## (101)-oriented α-cristobalite SiO2 with a single-silanol surface concentration of 4.9 × 10¹⁴ cm⁻², surface O atom (bonded to Si, and to Mg of the adsorbate; 0.4 Å below the adsorbate-free surface's top heavy atom) beside the adsorbed product of the step Mg-O-H* + HfCl4 → Mg-O-HfCl3* + HCl (earlier: MgCp2 binds at O-H and loses Cp as CpH, then H2O replaces the grafted group's Cp with OH, releasing CpH), coverage 0.61 per nm²
PBEsol ΔSCF on r²SCAN+rVV10 geometries results
remark: its lab check passed, but had no case like this; the product may have lower forms
O 1s core-level binding energy (CLBE, from the surface's pre-adsorption vacuum level, aligned to one measured peak): 535.88 eV
O 1s binding energy shift relative to the substrate peak: -2.07 eV